Computed values

With HSE06 hybrid DFT, we obtain for Ga at the Cd position (Ga(Cd)) (site 1 of 5) in Cd5ZnS5Te (P3m1) (sublattice concentration 1/20) (remark: doubtful: it includes the strain energy of another functional's geometry) a substitution energy of 1.11 eV.
Calculations on Pt at the Co position (Pt(Co)) (next to 4 Al, 4 Co and 4 Ta) in Ta2Co3Al3 (P-4m2) (sublattice concentration 1/12) with HSE06 hybrid DFT (remark: doubtful: the cell isn't fully relaxed) yield a substitution energy of -1.02 eV.
Calculations on Cd substituting for Al (site 2 of 3) in In2Al3P5 (Cm) (1 in 9) with DFT-LDA (remark: doubtful: it includes the strain energy of another functional's geometry) yield a substitution energy of 1.88 eV.
Calculations on Pb at the As position (Pb(As)) (4-fold site) in Ca2Cu4GeAs3 (C222) (sublattice concentration 1/9) with DFT (PBEsol) yield a substitution energy of 1.06 eV.
Calculations on Sn substituting for Al (site 1 of 3) in Pd13Al9 (P-3m1) (1 in 18) with r2SCAN meta-GGA (remark: doubtful) yield a substitution energy of 0.92 eV.
Calculations on Br at the Te position (Br(Te)) (site 1 of 4) in Cd7Se3Te4 (R3m) (sublattice concentration 1/12) with SevenNet-l3i5 (machine-learned potential) yield a substitution energy of -0.51 eV.
Calculations on Co at the Ni position (Co(Ni)) in MgScNi4 (F-43m) (sublattice concentration 1/16) with r2SCAN meta-GGA yield a substitution energy of 0.46 eV.
Calculations on Lu substituting for Cr (3-fold site) in Cr23C6 (Fm-3m) (1 in 23) with r2SCAN meta-GGA yield a substitution energy of 2.05 eV.